DFT results

dissociative electron attachment to gas-phase YCl3(NH3) producing YCl3⁻ and NH3
functional: r2SCAN-D4//ωB97X-D3(BJ)
remark: not checked against measurements
E_th (thermochemical, 0 K): -0.13 eV

reaction Me-amd* → CH3NC(CH3)NCH2* + H* on Ru(10-15), Me-amd: N,N'-dimethylacetamidinate
functional: rev-vdW-DF2
d(C–H) at the transition state for the bond being cleaved: 1.54 angstrom
magnitude of the imaginary vibrational wavenumber at the saddle point, slab kept rigid: 991 cm⁻¹
transition-state net Bader charge of the adsorbate: -0.44 e
change in forward activation energy on including zero-point energy: -0.18 eV

an O vacancy near the interface of amorphous HfO2 on amorphous Al2O3, 0.5 Å into the amorphous Al2O3 from interface 2, at a site bonded to 2 Al + 1 Hf
functional: DFT-HSE06
remark: one site in one model; the glass itself may hold the carrier; this method missed its lab check; includes rebonding
total mass-weighted displacement, 0/-2: 12.3 amu^½ Å

Rh2Si (space group Pnma, orthorhombic), relaxed using the r2SCAN functional, b the shortest axis and c the longest
functional: LAK + Boltzmann transport with a constant mean free path
remark: not checked against measurements
orbital MR (B ⊥ I, Bλ = 100 T nm, three-axis average): 3.0 %
orbital MR (B ⊥ I, Bλ = 1000 T nm, three-axis average): 70 %
longitudinal orbital MR ratio [ρ(B) − ρ(0)]/ρ(0) at Bℓ = 100 T nm, three-axis mean: 1.3 %
longitudinal orbital MR ratio [ρ(B) − ρ(0)]/ρ(0) at Bℓ = 1000 T nm, three-axis mean: 24 %

wurtzite AlN with In on 33.3% of the cation sites, (0001) film at -3% biaxial strain, one quasi-random Al32In16N48 cell
functional: r2SCAN+rVV10
mass density: 5.122 g/cm^3
ω_eff,⊥ of the polar phonons (⊥ c): 624 cm⁻¹
ω_eff,∥ of the polar phonons (∥ c): 590 cm⁻¹

gaseous InCl(OEt), name: chloro(ethoxo)indium
functional: r2SCAN-D4//ωB97X-D3(BJ)
remark: not checked against measurements
vertical ionization potential: 8.44 eV
EA (vertical): 2.16 eV
adiabatic electron affinity: 2.83 eV
VDE of the anion: 3.18 eV

HfO2 in the amorphous state, one Kr atom, lowest-energy site in one cell, centered 2.45 Å from the nearest atom of the pristine glass, shortest contact Kr–O 2.68 Å
functional: r2SCAN on r2SCAN+rVV10 geometries
remark: not checked against measurements; a learned potential made the glass
gas insertion energy E_ins (w.r.t. the free gas, negative for binding): 1.71 eV

substitutional antimony on an nickel site in a-Zr61Ni39, site-averaged
functional: DFT-r2SCAN
remark: not checked against measurements; a learned potential made the glass; some hops differ from the host atom's; only 2 sites gave a value; sites were chosen for an easy hop of the host's atom
binding energy to a neighboring Ni vacancy (positive = attractive): 0.11 eV